Computed values

Compound & Space group & System & Method & Remark & Result \\
\hline
Mg2TiGeO6 & R3 & +3.6% biaxial strain in the (0001) plane & DFT-PBE & - & hole mass (harmonic mean over directions) 1.117 m_e \\
Mg7S5Se2 & I-4m2 & - & DFT-PBEsol & doubtful & hole mass (harmonic mean over directions) 1.084 m_e \\
ScGaO3 & R32 & - & DFT-PBEsol & doubtful & hole mass (harmonic mean over directions) 1.408 m_e \\
ordered GaP0.5As0.5 & Pm & +2.4% biaxial strain in the (010) plane & DFT (LDA) & - & hole mass (harmonic mean over directions) 0.114 m_e; energy relative to the unstrained cell 12.56 meV/atom; mean in-plane stress, positive in tension 4.008 GPa \\
W3MoSe8 & Pmm2 & at 3 GPa & GFN1-xTB (tight binding) & - & hole mass (harmonic mean over directions) 0.580 m_e \\
K2Li8TaNbO10 & P1 & +1.6% biaxial strain in the (010) plane, other dimensions held & DFT-r2SCAN & doubtful & hole mass (harmonic mean over directions) 2.391 m_e \\
Ge2Si & Imm2 & at 8 GPa & DFT-r2SCAN & - & hole mass (harmonic mean over directions) 0.154 m_e \\
AlBN2 & P3m1 & -2% uniaxial strain along [11-20] & DFT-PBEsol & - & hole mass (harmonic mean over directions) 0.858 m_e; energy relative to the unstrained cell 4.023 meV/atom; uniaxial stress, positive in tension -7.446 GPa \\